Q: What does PBEsol give for WPtCu (P4/nmm) (+2% biaxial strain in the (110) plane)?
A: The lowest optical phonon at the zone centre (negative if imaginary) is 51.96 cm⁻¹.

Task: estimate the PBEsol result for Cd2Ag3 (Immm).
Answer: lowest optical phonon at the zone centre (negative if imaginary) 58.54 cm⁻¹

Task: estimate the SevenNet-0+D3(BJ) (machine-learned potential) result for In2AlGaSbAs3 (Cm).
Answer: lowest optical phonon at the zone centre (negative if imaginary) 61.26 cm⁻¹

Q: What does PBEsol give for K2HgSiSe4 (I-42m)?
A: The lowest optical phonon at the zone centre (negative if imaginary) is 37.04 cm⁻¹, the mean electronic relative permittivity is 5.998, the long-wavelength refractive index (mean over directions) is 2.449 and the birefringence (extraordinary less ordinary index) is 0.488.

Task: estimate the PBEsol result for SrPdP (I41md) (-1.5% uniaxial strain along [100], other dimensions held).
Answer: lowest optical phonon at the zone centre (negative if imaginary) 104.5 cm⁻¹

Q: What does PBEsol give for VTiCN (R3m) (at 7.5 GPa)?
A: The lowest optical phonon at the zone centre (negative if imaginary) is 211.9 cm⁻¹.

Q: What does HSE06 give for Ba4Zr3PbO12 (Im-3m) (+1.6% uniaxial strain along [111])?
A: The lowest optical phonon at the zone centre (negative if imaginary) is 52.89 cm⁻¹.

Q: What does PBEsol give for Ba3Hf2ZrO9 (Cmmm)?
A: The lowest optical phonon at the zone centre (negative if imaginary) is 75.18 cm⁻¹, the mean electronic relative permittivity is 4.821 and the long-wavelength refractive index (mean over directions) is 2.196.

Q: What does MACE-MPA-0 (machine-learned potential) give for PdNi3Si2 (P4mm)?
A: The lowest optical phonon at the zone centre (negative if imaginary) is 116.2 cm⁻¹.

Q: What does PET-OMAD-S (machine-learned potential) give for SrScSn (P4/nmm)?
A: The lowest optical phonon at the zone centre (negative if imaginary) is 76.21 cm⁻¹.

Q: What does PET-MAD-S 1.6+D3(BJ) (machine-learned potential) give for AuInS2 (R-3m)?
A: The lowest optical phonon at the zone centre (negative if imaginary) is 62.95 cm⁻¹.

Task: estimate the PET-MAD-S 1.6 (machine-learned potential) result for CdZn3S3Te (P3m1) (+1.5% uniaxial strain along [1-100]).
Answer: lowest optical phonon at the zone centre (negative if imaginary) 40.57 cm⁻¹

Q: What does PET-OMAD-S (machine-learned potential) give for InGa3P2Sb2 (R3m)?
A: The lowest optical phonon at the zone centre (negative if imaginary) is 30.51 cm⁻¹.

Task: estimate the PBEsol result for WMoN (P4/nmm) (on the lattice of VMoN).
Answer: lowest optical phonon at the zone centre (negative if imaginary) 112.7 cm⁻¹

Task: estimate the PBEsol result for Mg2LaPt2 (I4/mmm).
Answer: lowest optical phonon at the zone centre (negative if imaginary) 74.76 cm⁻¹, resistivity from phonons at 300 K (in the basal plane) 16.11 μΩ cm, resistivity from phonons at 300 K (along c) 10.94 μΩ cm, electron-phonon coupling constant λ 0.293 and electrons' mean free path at 300 K 10.88 nm

Q: What does r²SCAN give for Au2In2Sb (P-3m1)?
A: The lowest optical phonon at the zone centre (negative if imaginary) is 47.86 cm⁻¹.

Q: What does r²SCAN give for Ga2AlP2As (P-3m1)?
A: The lowest optical phonon at the zone centre (negative if imaginary) is 44.86 cm⁻¹.

Task: estimate the PBEsol result for SrCuSeF (P4/nmm) (-1% uniaxial strain along [110]).
Answer: lowest optical phonon at the zone centre (negative if imaginary) 48.26 cm⁻¹

Q: What does HSE06 give for Mg6HfO8 (Fm-3m)?
A: The lowest optical phonon at the zone centre (negative if imaginary) is 155.0 cm⁻¹.

Q: What does PBEsol give for TiTa2N (P4/nmm)?
A: The lowest optical phonon at the zone centre (negative if imaginary) is 70.93 cm⁻¹, the resistivity from phonons at 300 K (in the basal plane) is 22.19 μΩ cm, the resistivity from phonons at 300 K (along c) is 75.07 μΩ cm, the electron-phonon coupling constant λ is 0.508 and the electrons' mean free path at 300 K is 4.504 nm.

Task: estimate the r2SCAN+D3(BJ) result for TeAsCl (P3m1).
Answer: lowest optical phonon at the zone centre (negative if imaginary) 89.81 cm⁻¹

Q: What does LDA give for GaAlS2 (P-6m2)?
A: The lowest optical phonon at the zone centre (negative if imaginary) is 26.10 cm⁻¹, the mean electronic relative permittivity is 6.566, the long-wavelength refractive index (mean over directions) is 2.562 and the birefringence (extraordinary less ordinary index) is -0.302.

Q: What does r²SCAN give for Al5P3As2 (C2) (on the lattice of Ga5P3As2)?
A: The lowest optical phonon at the zone centre (negative if imaginary) is 135.3 cm⁻¹, the mean electronic relative permittivity is 7.664 and the long-wavelength refractive index (mean over directions) is 2.768.

Task: estimate the SevenNet-0+D3(BJ) (machine-learned potential) result for WSTe (R3m) (+2% biaxial strain in the (0001) plane).
Answer: lowest optical phonon at the zone centre (negative if imaginary) 22.35 cm⁻¹